Calculated properties

We ran rev-vdW-DF2//r²SCAN+rVV10 on (cyclopentadienyl)tris(dimethylamido)hafnium adsorbed on a full inhibitor layer of (dimethylamino)dimethyl(octyl)silane (bound by SiMe2(nOct)(NMe2) → SiC11H26N* + CH3*; 1.3 per nm²), less one molecule per cell, on clean (110) surface of tungsten (1.48 nm² periodic slab model) (remark: not checked against measurements; the inhibitors move aside, over an unknown barrier) and found that its molecular adsorption energy (negative if bound) is -1.80 eV. When Mo(CO)6 adsorbed on a full inhibitor layer of butanethiol (bound by BuSH → C4H9S* + ½ H2; 5.6 per nm²) on bare TiN(100) slab (1.78 nm² periodic slab model) is calculated with optB88-vdW//r²SCAN+rVV10 (remark: not checked against measurements; its electronic state is in doubt; the reference layer relaxed to a lower form), the molecular adsorption energy (negative if bound) is -0.42 eV. We ran ωB97M-V//r²SCAN+rVV10 on H2O adsorbed on a full inhibitor layer of butyl(dimethylamino)dimethylsilane (bound by SiMe2(nBu)(NMe2) + H* → SiC6H15* + C2H7N; 2.5 per nm²) on a-HfO2 with a surface OH coverage of 6.7 per nm² (1.19 nm² periodic slab model) (remark: r2SCAN+rVV10 missed its lab check on layers' densities and losses; one patch of a glass that a learned potential made) and found that its molecular adsorption energy (negative if bound) is -1.05 eV.